Calculated properties

SiF2I_ad → SiF2_ad + I_ad on RhSi(011) (MnP-type, Si-terminated, axes b < a < c) by r²SCAN+rVV10//rev-vdW-DF2 (remark: the same calculation in rev-vdW-DF2 missed its lab check; the saddle has no imaginary mode on a rigid slab) -> E_a from the adsorbed reactant 0.01 eV
interstitial H at the coincidence interface of B20 CoSi(001) with two sheets of graphene, most stable interstitial site, one solute atom per 0.77 nm², matched at 4:15 surface cells, rotated by 15°, graphene strained by 0.8% and -3% by r²SCAN+rVV10 (remark: not checked against measurements; an idealized interface, with no sites tried inside the graphene; may not be fully relaxed; the host has moments that may be an artifact; the interface was relaxed in a higher electronic state) -> energy change on segregation from an interstitial site in bulk CoSi (negative if energetically favourable) -1.08 eV
reaction ZrOI2(g) + e⁻ → ZrI2⁺(g) + O⁻(g) + e⁻ by r²SCAN-D4//ωB97X-D3(BJ) (remark: not checked against measurements) -> thermochemical threshold E_th(0 K) 13.08 eV
a-SiO2 (4.1 OH/nm²), reaction [C2H3O2]* + Ru(dmpd)2 → dmpd* + [C2H3O2]Ru(dmpd) (Ru(dmpd)2 = bis(2,4-dimethylpentadienyl)ruthenium) at a full inhibitor layer of acetic acid (bound by AcOH + OH* → C2H3O2* + H2O; 3.4 per nm²), 1.45 nm² periodic slab, gas held at 10 Pa by transition-state theory on r²SCAN+rVV10 (remark: not checked against measurements; a higher saddle may lie on the way; from a constrained structure, not a true saddle; one patch of a glass that a learned potential made; the slab has a lower form; with estimated vibrations) -> log₁₀ of the Arrhenius prefactor for the surface reaction starting from the adsorbed state, in s⁻¹, at 250 °C 13.5, decadic logarithm of the rate coefficient in s⁻¹ for reaction out of the adsorbed state at 250 °C -20.7
amorphous In-Ga oxide (In:Ga = 3:1), In atom (bonded to 6 O; 3.40 Å from the defect) at interstitial H (charge -1; as H on metal; nearest metals In at 1.7 Å, Ga at 2.3 Å, In at 3.0 Å, Ga at 3.2 Å and Ga at 3.2 Å) by DFT (r2SCAN) (remark: such values missed their lab check, which had only other elements; a learned potential made the glass; the structure isn't a minimum in HSE06; usually not the lowest form at this charge; includes a lasting rearrangement of the glass) -> ¹¹⁵In quadrupole coupling C_Q (eQV_zz/h) 148 MHz, electric-field-gradient (EFG) asymmetry η 0.83
nitrogen incorporated in place of oxygen in an amorphous oxide of In, Ga and Zn in the atomic ratio 2:1:2, charge 0, with N bonded to Zn at 2.01 Å, Zn at 2.14 Å, In at 2.16 Å, In at 2.29 Å by DFT (r2SCAN) (remark: a learned potential made the glass) -> atoms-in-molecules (AIM) charge on that nitrogen atom -1.15 e
BPSG oxide with atomic ratios B/Si = 3/14 and P/Si = 2/14 (simulation cell Si28B6P4O75), reaction Si-O + HF → Si-F + H-O of one molecule with one Si-O bond, local geometry of one site picked for a low-energy final state: 1.61 Å bond from the attacked Si (4 O ligands) to the leaving O (bound to 1 B and 1 Si, 130° apart) by rev-vdW-DF2 on r²SCAN+rVV10 geometries (remark: barely checked against measurements; the glass is a bond-switching model; probably about 0.2 eV too low, to judge by coupled cluster on molecules) -> E_TS (vs. free gas + empty glass) 1.13 eV, activation barrier ΔE‡ referenced to the molecule's most stable precursor state at the bond 1.31 eV
pair of neutral He and W atoms in vacuum, lowest-energy electronic solution found, classical scattering integral over the repulsive part of the pair potential, energy as E_CM by scalar-relativistic ωB97M-V (remark: not checked against measurements) -> momentum-transfer cross section at 100 eV 1.73 Å², momentum-transfer cross section at 300 eV 0.904 Å², momentum-transfer cross section at 1000 eV 0.389 Å², momentum-transfer cross section at 3000 eV 0.156 Å²
ZrO2:Sc (Pca2₁, 6.25% cation-site substitution, 1.56% of O sites vacant for charge balance), (111)-oriented film at +1% epitaxial strain, biaxial, one Zr30Sc2O63 special quasirandom structure, uniform switching through the Pbcm phase, oxygen ions passing through the cation planes by DFT (LDA) (remark: not checked against measurements) -> energy barrier for polarization reversal 143.3 meV per formula unit, energy difference between the reversed and initial states at fixed dopant positions -1.2 meV per formula unit, spontaneous polarisation along c, taken as half the switched charge 67.6 μC/cm2
interstitial Cl in amorphous Ga-Zn-O with an Ga/Zn atomic ratio of 1/5, at a site where it rests at charge -1 as a chloride ion, with Cl bonded to Zn at 2.38 Å, Zn at 2.42 Å, Zn at 2.57 Å, Zn at 2.74 Å, Fermi level at the conduction band minimum, against ½Cl2 by DFT (r2SCAN) (remark: a learned potential made the glass; not checked against measurements; one site in one model; includes a lasting rearrangement of the glass) -> ΔE_f (charge -1) -1.54 eV
m-HfO2(-111)-supported Au_5 cluster (bare support) by r²SCAN+rVV10 (remark: this method missed its lab check; reactions weren't searched for, so a lower one may exist) -> energy of a surface-bond-breaking form relative to the ground-state intact form -0.15 eV
TiO2 in the rutile structure, (100) epilayer with +0.5% biaxial strain, sp. gr. C2 by DFT-PBEsol (remark: not checked against measurements; its symmetry isn't settled) -> strain energy referenced to the fully relaxed, stress-free cell 1.6 meV per formula unit, average biaxial stress (+ tensile, − compressive) 1.6 GPa
structurally rearranged NH2- and NH-functionalized amorphous Si3N4 that has adsorbed 1.7 HCl molecules per square nanometer, periodic surface cell, 1.16 nm² in area by r²SCAN+rVV10 (remark: a rebuilt layer, which a real surface needn't reach; one patch of a glass that a learned potential made) -> mean net atomic charge (Bader) of added Cl with 1 Si neighbours -0.81 e, ⟨d(Cl–Si)⟩ for added Cl bonded to 1 Si 2.074 Å
AlN, Sb substitutional on Al, q = -2, defect density 1×10²⁰ cm⁻³, without phonon-carrier scattering, orientational average by r²SCAN + T-matrix and Boltzmann transport (remark: this method missed its lab check on dopants that give free carriers; the defect's scattering is probably a little low) -> lattice thermal conductivity at 300 K with a boundary scattering length of 20 nm 23.6 W m⁻¹ K⁻¹, lattice thermal conductivity at 300 K with a boundary scattering length of 100 nm 40.5 W m⁻¹ K⁻¹, lattice thermal conductivity at 300 K with a boundary scattering length of 1000 nm 54.3 W m⁻¹ K⁻¹
gaseous SnF4(PH3), name: tetrafluoro(phosphine)tin by binary-encounter-Bethe (BEB) theory on Hartree-Fock orbitals with an ωB97M-V threshold (remark: not checked against measurements) -> electron-impact ionisation rate coefficient for Maxwellian electrons at kT = 2 eV 4.4e-17 m³/s, electron-impact ionisation rate coefficient for Maxwellian electrons at kT = 3 eV 5.9e-16 m³/s, electron-impact ionisation rate coefficient for Maxwellian electrons at kT = 5 eV 6.1e-15 m³/s, electron-impact ionisation rate coefficient for Maxwellian electrons at kT = 10 eV 4.6e-14 m³/s
TiN (space group Fm-3m), O bound to the N vacancy, O in 6-fold Ti coordination by DFT (r2SCAN) -> O Bader charge -1.45 e, O Bader volume 10.9 Å3